Simulation summary

the reaction 4 Pt(s) + B2H6(g) → 2 Pt2B(s) + 3 H2(g); r2SCAN+rVV10//rev-vdW-DF2 (remark: not checked against measurements); electronic reaction energy -1.05 eV; reaction free energy with each gas at 1 bar (200 °C) -2.54 eV; reaction free energy with each gas at 1 bar (300 °C) -2.77 eV; reaction free energy with each gas at 1 bar (400 °C) -3.01 eV
Ga-Lu codoped zincblende AlN with 8.33% and 8.33% of the cations replaced, respectively, σ = 0, single SQS configuration, Al40Ga4Lu4N48; DFT-r2SCAN (remark: not checked against measurements); energy relative to the wurtzite phase 51.7 meV per formula unit
carbon (Fd-3m), Ba_C, charge state +2, 2 unpaired electrons, free-carrier scattering neglected, defect concentration 1 × 10²⁰ cm⁻³; HSE06 (partly with r2SCAN force constants) + T-matrix and Boltzmann transport (remark: the same calculation in r2SCAN missed its lab check on dopants that give free carriers; leaves out scattering by the defect's spin or reorientation; from a small supercell, whose images affect the defect strongly); mean phonon-defect scattering rate from the force-constant change alone (4 THz) 2.6 ns⁻¹; mean phonon-defect scattering rate from the force-constant change alone (6 THz) 21 ns⁻¹; mean phonon-defect scattering rate from the force-constant change alone (8 THz) 190 ns⁻¹; mean phonon-defect scattering rate from the force-constant change alone (12 THz) 310 ns⁻¹; mean phonon-defect scattering rate from the force-constant change alone (16 THz) 180 ns⁻¹; mean phonon-defect scattering rate from the force-constant change alone (24 THz) 150 ns⁻¹
amorphous In-Zn oxide (In:Zn = 1:2), Zn atom (bonded to 5 O; to 4 O without the defect; 2.14 Å from the defect) at an O vacancy (charge +2; the missing O was bonded to 2 In and 2 Zn; nearest metals Zn at 2.1 Å, Zn at 2.3 Å, In at 2.4 Å, In at 2.4 Å and Zn at 2.8 Å); LAK on r2SCAN geometries (remark: such values missed their lab check; a learned potential made the glass; includes a lasting rearrangement of the glass); quadrupole coupling C_Q of ⁶⁷Zn 21.2 MHz
La/W co-doped tetragonal Hf0.5Zr0.5O2 (P42/nmc) with 6.25% La and 3.12% W on the cation sites, σ = 0, single SQS configuration, Zr15Hf14La2WO64; r2SCAN+rVV10; density 8.154 g/cm³; effective polar phonon frequency 220 cm-1
gallium mononitride, (Si_Ga + V_Ga) complex, ground-state structure at each charge state q; DFT-HSE06 (remark: the spin is unsure; not checked against measurements); transition level above the valence band top at a hydrostatic volume change of -1.5% (0/-1) 1.494 eV; transition level above the valence band top at a hydrostatic volume change of +1.5% (0/-1) 1.499 eV; transition level above the valence band top at -2% biaxial strain in the (001) plane (0/-1) 1.427 eV; transition level above the valence band top at +2% biaxial strain in the (001) plane (0/-1) 1.407 eV; transition level above the valence band top at -1% strain under uniaxial stress along [100] in the most favourable orientation (0/-1) 1.440 eV; transition level above the valence band top at +1% strain under uniaxial stress along [100] in the most favourable orientation (0/-1) 1.475 eV
the aqueous cleavage of the Si-Si bond of SiH(SiH3)2-SiH3 (a cluster model of silicon) by F⁻, no further explicit waters, etchant at 1 mol/L, associative path; PBE0-D3(BJ)/SMD//B3LYP-D4 (remark: this method missed its lab check; the change with temperature is unreliable; rough, as its top isn't a saddle; with so few waters the barrier may be far off); log10 of the Eyring rate per bond in s⁻¹ (80 °C, 1 mol/L of etchant) 2.1
4H-carborundum (P63mc), (B_C + Si_C) complex, ground-state structure at each charge state q; DD-r2SCAN (remark: not checked against measurements); relaxation volume (charge 0) 19.3 Å³; slope of the formation energy with tensile biaxial strain in the (001) plane (charge 0) -447 meV/%; slope of the formation energy with tensile strain under uniaxial stress along [100] (charge 0, minimum over orientations) -230 meV/%; slope of the formation energy with tensile strain under uniaxial stress along [100] (charge 0, maximum over orientations) -84 meV/%